DFT results

Calculations on HfRu2B2 (space group I4/mmm, tetragonal) (at 4 GPa) with r2SCAN+SOC yield a computed E_gap of 0.00 eV.